Calculated properties

rutile iridium oxide (uniaxial ε_[001] = +3%, ε_⊥ = 0) was studied in r²SCAN, where its ρ_0λ along c equals 15.45 10⁻¹⁶ Ω m², its strain energy equals 19.32 meV/atom and its uniaxial stress (tension positive) equals 18.96 GPa.